niobium (Im3̄m), substitutional Pb on the Nb site at the maximum of the generalized stacking fault energy (GSFE) curve for 1/2[11̄1] slip on the (110) plane
functional: r²SCAN
Bader charge of Pb (on the site nearest the fault plane): -0.94 e
distance from Pb to its nearest atom (on the site nearest the fault plane): 2.918 Å
Bader charge of Pb (far from the fault): -0.96 e
distance from Pb to its nearest atom (far from the fault): 2.971 Å
relaxation volume (far from the fault): 5.4 Å³

interstitial Pb in amorphous SiO₂, charge state +1, averaged over the lowest-energy site in each cell
functional: r²SCAN
remark: a learned potential made the glass
Bader charge of Pb: 0.88 e
net spin moment: 1 μB

copper (Fm3̄m), brittle cleavage along a (111) sheet of Pb solutes occupying Cu lattice sites, Pb coverage 4.52 atoms nm⁻² or 1 per 4 primitive 1×1 cells, no net cell charge, cleavage through a 2.06 Å interlayer gap, Pb on the relaxed free surface after separation
functional: r²SCAN
Bader charge of Pb: 0.20 e
shortest Pb-Cu distance: 2.714 Å
height of Pb above the outermost host atom: 0.99 Å

added Pb atom in a-SiCN:H (H content 39 at.%), charge state +2, averaged over the lowest-energy site in each cell
functional: r²SCAN
remark: the glass is a bond-switching model
Bader charge of Pb: 1.19 e
net spin moment: 0 μB

Rh (Fm-3m), Pb on Rh's site at the coherent twin boundary on (111)
functional: r²SCAN
Bader charge of Pb (on the site nearest the fault plane): 0.59 e
distance from Pb to its nearest atom (on the site nearest the fault plane): 2.749 Å
Bader charge of Pb (far from the fault): 0.60 e
distance from Pb to its nearest atom (far from the fault): 2.747 Å
relaxation volume (far from the fault): 8.2 Å³

Ru (P63/mmc), Pb on Ru's site at the top of the slip by 1/3[-12-10] on (10-10)
functional: r²SCAN
Bader charge of Pb (on the site nearest the fault plane): 0.34 e
distance from Pb to its nearest atom (on the site nearest the fault plane): 2.609 Å
Bader charge of Pb (far from the fault): 0.33 e
distance from Pb to its nearest atom (far from the fault): 2.734 Å
relaxation volume (far from the fault): 8.4 Å³

isolated Pb atom on substrate-free 1H-MoS₂ single layer with a through-thickness S divacancy, one S atom missing from each face at the same lateral site, adatom at its binding site
functional: r2SCAN+rVV10
Bader charge of Pb: 0.63 e
Hirshfeld moment of Pb: 0.00 μB
net spin moment: 0 μB
shortest Pb-Mo distance: 3.04 Å

interstitial Pb in fluorinated silica glass (SiOF) containing 7% F, q = +1 e, averaged over the simulation cells
functional: r²SCAN
remark: the glass is a bond-switching model
Bader charge of Pb (at the start of migration): 0.90 e
net spin moment (at the start of migration): 1 μB
distance from Pb to its nearest atom (at the start of migration): 2.65 Å
strain energy of the glass (at the start of migration): 0.36 eV